| Compound | Symmetry | Method | Distance to the convex hull [meV/atom] | Cohesion energy [eV per atom] | ρ [g/cc] | Formation energy with SOC [eV per atom] |
|---|---|---|---|---|---|---|
| SrAgPaS4 | Imma | r2SCAN+rVV10 | 27 | 5.08 | 5.40 | -1.614 |